crystal & space group & case & method & remark & highest phonon wavenumber at q = 0 (without LO–TO splitting) [cm-1] \\
\hline
rhombohedral Na$_3$TaSeTe$_3$ & R3m & - & PET-OMat-S (machine-learned potential) & without LO-TO splitting & 273 \\
monoclinic C$_{10}$H$_4$Br$_4$N$_2$ & Cc & at 2 GPa & r2SCAN+D3(BJ) & without LO-TO splitting & 3230 \\
CrRhPd6 & P4/mmm & - & r2SCAN meta-GGA & not the ground state; doubtful; without LO-TO splitting & 216 \\
Pd2Pb3 & P63/mmc & - & r2SCAN meta-GGA & without LO-TO splitting & 154 \\
tetragonal Al$_2$Co$_5$Ni & I4/mmm & - & PET-OMat-S (machine-learned potential) & without LO-TO splitting & 359 \\
cubic Si$_3$Ge$_5$ & P-43m & - & GGA-PBEsol & without LO-TO splitting & 402 \\
ZrSi5N8 & I-4 & - & PET-OMAD-S (machine-learned potential) & without LO-TO splitting & 953 \\
WRh4Al3 & I4/mmm & - & PET-OMat-S (machine-learned potential) & without LO-TO splitting & 348 \\
monoclinic MgZnSiO$_4$ & Cm & - & MACE-MPA-0+D3(BJ) (machine-learned potential) & without LO-TO splitting & 777 \\
Zr5Fe & C2/m & - & EAM (force field) & without LO-TO splitting & 230 \\
orthorhombic NiIrSn$_8$ & C222 & - & SevenNet-0 (machine-learned potential) & without LO-TO splitting & 145 \\
triclinic C$_8$H$_{16}$N$_2$O$_8$S$_2$ & P-1 & - & r2SCAN+D3(BJ) & without LO-TO splitting & 3400 \\
trigonal V$_3$Si$_5$C$_8$ & P3m1 & - & MACE-MPA-0 (machine-learned potential) & without LO-TO splitting & 732 \\
monoclinic C$_{28}$H$_{22}$O$_2$S$_4$ & P2$_1$/c & at 4 GPa & rVV10 & without LO-TO splitting & 3190 \\
CsCl-type AgSc & - & - & DFT-LDA & without LO-TO splitting & 172 \\
TiCr5In2 & P-4m2 & - & PET-OMat-S (machine-learned potential) & without LO-TO splitting & 263 \\
monoclinic C$_{29}$H$_{23}$OP & Cc & at 0.5 GPa & r2SCAN+D3(BJ) & without LO-TO splitting & 3220 \\
cubic calcium indate & Fd-3m & - & MACE-MPA-0 (machine-learned potential) & without LO-TO splitting & 556 \\
rhombohedral Ag$_3$SeO$_3$F$_3$ & R3 & - & GGA-PBEsol & without LO-TO splitting & 627 \\
monoclinic C$_4$H$_{12}$Br$_4$CuN$_2$ & C2/c & at 12 GPa & r2SCAN+D3(BJ) & without LO-TO splitting & 3269 \\
monoclinic rubidium hydrogen selenide & P2$_1$/m & - & r2SCAN meta-GGA & without LO-TO splitting & 2382 \\
monoclinic LaZnGe$_2$ & P2$_1$/m & - & SevenNet-0 (machine-learned potential) & without LO-TO splitting & 218 \\
tetragonal Mn$_2$V$_3$Pt$_2$Ni$_3$ & P4/mmm & - & r2SCAN meta-GGA & doubtful; without LO-TO splitting & 275 \\
rhombohedral Mg$_2$CdZn$_4$O$_7$ & R3m & - & MACE-MPA-0 (machine-learned potential) & without LO-TO splitting & 560 \\